Calculated properties

rhombohedral Ca4Pt3 (space group R-3m, No. 166), neutral Pt vacancy defect (site 2 of 2), 28-atom host supercell by DFT-r2SCAN → density of states within about 0.4 eV of the Fermi level 0.401 states/eV per atom
hexagonal Hf3Ti2Pt3 (space group P63/mcm, No. 193) by OFR2 → density of states within about 0.4 eV of the Fermi level 0.874 states/eV per atom
orthorhombic CaGaAl2 (space group Pnma, No. 62) by DFT-HSE06 → density of states within about 0.4 eV of the Fermi level 0.227 states/eV per atom
YZr5Zn6 (space group Immm) by r2SCAN+SOC → density of states within about 0.4 eV of the Fermi level 0.633 states/eV per atom
cubic NiCuAl2 (space group Fm-3m, No. 225), Fe dopant on an Al site, 1 out of 16 by DFT-r2SCAN → density of states within about 0.4 eV of the Fermi level 0.286 states/eV per atom, spin polarisation near the Fermi level -12.13 %, net spin moment of the cell 3.498 μB, largest spin moment on one atom 3.004 μB
tetragonal Pt9Zn2Sn (space group P4/mmm, No. 123), neutral C at an interstitial site, 24-atom host supercell by DFT-r2SCAN → density of states within about 0.4 eV of the Fermi level 0.511 states/eV per atom
trigonal ZrCrGe (space group P31m, No. 157), neutral Zr antisite on the Cr site, 27-atom host supercell by SOGGA → density of states within about 0.4 eV of the Fermi level 0.690 states/eV per atom, spin polarisation near the Fermi level 6.46 %, net spin moment of the cell 13.46 μB, largest spin moment on one atom 2.140 μB
orthorhombic Pt2Cu3Zn3 (space group Pmmm, No. 47), neutral Zn vacancy defect (site 2 of 3), 32-atom host supercell by DFT-r2SCAN → density of states within about 0.4 eV of the Fermi level 0.263 states/eV per atom
monoclinic Sc4AsSb2Bi (space group P2/m, No. 10), neutral Bi antisite on the As site, 32-atom host supercell by DFT-PBEsol → density of states within about 0.4 eV of the Fermi level 0.227 states/eV per atom
tetragonal RhPt3Zn4 (space group P4/mmm, No. 123), Mg dopant on a Zn site, 1 out of 16 by SOGGA → density of states within about 0.4 eV of the Fermi level 0.246 states/eV per atom
tetragonal Ba5Sn2Bi (space group I4/mcm, No. 140), neutral Bi vacancy defect, 32-atom host supercell by r2SCAN+SOC → density of states within about 0.4 eV of the Fermi level 0.557 states/eV per atom
rhombohedral ordered HfTa0.5Nb0.5C2 (space group R-3m, No. 166) by DFT-HSE06 (remark: doubtful: the average over energy may be far from the value at the Fermi level itself, and can even change the other way) → density of states within about 0.4 eV of the Fermi level 0.236 states/eV per atom
tetragonal CaZn4Ge3 (space group P4/mmm, No. 123) by DFT-HSE06 → density of states within about 0.4 eV of the Fermi level 0.142 states/eV per atom
Al3InB4Sb6As2 (space group Cm) by r2SCAN+rVV10 → density of states within about 0.4 eV of the Fermi level 0.076 states/eV per atom, energy of mixing from In2B2Sb3As and Al2B2Sb3As in the P3m1 structure 3.739 meV/atom
Sc6Rh5Ge (space group Immm) by DFT-HSE06 → density of states within about 0.4 eV of the Fermi level 0.341 states/eV per atom
monoclinic Ca3Au2Zn9 (space group C2/m, No. 12) by HISS → density of states within about 0.4 eV of the Fermi level 0.309 states/eV per atom
CaF2-type PtAl2, Ir dopant on a Pt site, 1 out of 8 by DFT-HSE06 → density of states within about 0.4 eV of the Fermi level 0.345 states/eV per atom
Ti4O5 (space group I4/m), S substituting for O (5-fold site), 1 in 20 by DFT-HSE06 (remark: doubtful: the cell isn't fully relaxed) → density of states within about 0.4 eV of the Fermi level 0.237 states/eV per atom
tetragonal Ca2Ni4ZnP3 (space group P-4m2, No. 115) by HSE12s → density of states within about 0.4 eV of the Fermi level 0.343 states/eV per atom
monoclinic Cu2HgSnS3Te (space group Cm, No. 8), As dopant on a S site (site 2 of 2), 1 out of 12 by DFT-HSE06 → density of states within about 0.4 eV of the Fermi level 0.208 states/eV per atom
CaF2-type NiSi2, Ir dopant on a Si site, 1 out of 16 by DFT-r2SCAN → density of states within about 0.4 eV of the Fermi level 0.292 states/eV per atom
Zr3V3C (space group Fd-3m), B substituting for C, 1 in 4 by DFT-r2SCAN → density of states within about 0.4 eV of the Fermi level 1.294 states/eV per atom
Sr3Ag2In9 (space group C2/m), neutral In interstitial, 28-atom cell by DFT-PBEsol → density of states within about 0.4 eV of the Fermi level 0.349 states/eV per atom
trigonal TaReSi (space group P31m, No. 157) by DFT-r2SCAN → density of states within about 0.4 eV of the Fermi level 0.532 states/eV per atom
trigonal Ta3MoN2 (space group P3m1, No. 156) by r2SCAN+SOC → density of states within about 0.4 eV of the Fermi level 0.502 states/eV per atom
orthorhombic NbWV2S8 (space group Imm2, No. 44), Cl dopant on a S site (site 2 of 4), 1 out of 16 by DFT (LDA) → density of states within about 0.4 eV of the Fermi level 0.583 states/eV per atom, net spin moment of the cell 0.005 μB, largest spin moment on one atom 0.002 μB
orthorhombic ordered Sc2Te0.5S0.5 (space group Imma, No. 74) by DFT (LDA) → density of states within about 0.4 eV of the Fermi level 0.945 states/eV per atom
orthorhombic Ta2W3C5 (space group Amm2, No. 38), neutral W vacancy defect (site 2 of 2), 30-atom host supercell by r2SCAN+D3(BJ) → density of states within about 0.4 eV of the Fermi level 0.411 states/eV per atom
hexagonal Mo2P3 (space group P-6m2, No. 187), neutral Mo vacancy defect, 35-atom host supercell by DFT-r2SCAN → density of states within about 0.4 eV of the Fermi level 0.281 states/eV per atom
cubic Ba2CoVO6 (space group Fm-3m, No. 225) by DFT (LDA) (remark: doubtful: the run may have ended in a false, metastable or unconverged electronic or spin state) → density of states within about 0.4 eV of the Fermi level 0.472 states/eV per atom, spin polarisation near the Fermi level -31.33 %, largest spin moment on one atom 1.550 μB
monoclinic NbMo5 (space group C2/m, No. 12), neutral Mo vacancy defect (site 3 of 3), 36-atom host supercell by SG4 → density of states within about 0.4 eV of the Fermi level 0.680 states/eV per atom
trigonal Au2Ag7InSn2 (space group P3m1, No. 156) by r2SCAN+SOC → density of states within about 0.4 eV of the Fermi level 0.296 states/eV per atom